Calculated properties

| crystal | theory | remark | result |
|---|---|---|---|
| Sb/1T-HfS2 monolayer (single adatom) | r2SCAN+rVV10 | - | nearest-neighbour distance to S at the preferred adsorption site 2.43 Å; perpendicular height over the clean surface's highest atom, in the most favorable site 1.94 Å; Bader charge q in the most favorable site 0.35 e; absolute Hirshfeld spin moment of the adatom at its most stable site 0.83 μ_B |
| a single Y adatom on monolayer 1T-SnS2 | r2SCAN+rVV10 | may depend on the cell and k-mesh | shortest adatom–S bond length at the saddle point of the hop with the lowest activation energy 2.49 Å; elevation above the unadsorbed surface's outermost atom at the activated state of the easiest hop 0.97 Å; Bader charge at the saddle point of the lowest-barrier hop 1.87 e; absolute value of the Hirshfeld-projected spin moment on the adatom, easiest-hop TS 0.01 μ_B |